First-principles data

Formula  Case  Theory  Result
mono-Cl-terminated Si(100)-(2×1) (one Cl bonded to each dimer atom)  etch step (*Si)2(*SiCl)Si• + SF4(g) → (*Si)2(*SiCl)SiF + SF3(g) (the dangling bond taking F from SF4), 1.18 nm² cell  r2SCAN+rVV10  ZPE correction to the activation energy from the adsorbed state -0.02 eV; ZPE correction to ETS (referenced to separated reactants) -0.01 eV; zero-point correction to the adsorption energy before reaction 0.01 eV; change in zero-point energy from the separated reactants to the separated products -0.04 eV
(0001)-oriented α-quartz (SiO2) with 9.7 × 10¹⁴ geminal surface hydroxyls per cm²  etch step (*O)SiF3 + MeOH(g) → *OH + SiF3(OCH3)(g) (MeOH breaking the last Si-O back bond; once the site has reacted with 1 HF), 1.44 nm² cell  r2SCAN+rVV10  zero-point energy correction to the barrier relative to the adsorbed reactant -0.14 eV; zero-point vibrational energy (ZPVE) contribution to the transition state energy relative to isolated reactants -0.04 eV; ZPE correction to the reactant adsorption energy 0.1 eV; change in zero-point energy from isolated reactants to isolated products 0.01 eV